DFT results

Task: estimate the DFT (r2SCAN) result for Cr1 O6 Pt1 Rh1 (No. 163) (remark: metallic, and in good metals electrons carry most of the heat).
Answer: Pugh's ratio B/G 2.32, speed of longitudinal sound waves 6.79 km/s, transverse acoustic velocity 3.55 km/s, average acoustic velocity 3.97 km/s, Debye temperature (Θ$_{D}$) 549 K and minimal lattice thermal conductivity (k$_{min}$) 1.7 W/m·K

Q: What does DFT (r2SCAN) give for Ag4 Pd5 (No. 139)?
A: The G-modulus is 46.3 GPa, the modulus of elasticity in tension is 126 GPa, the Poisson's ratio σ is 0.35, the mass density is 11.2 g/cc, the hydrostatic bulk modulus is 144 GPa and the universal anisotropy index (5G_V/G$_{R}$ + K$_{V}$/K$_{R}$ − 6) is 1.4.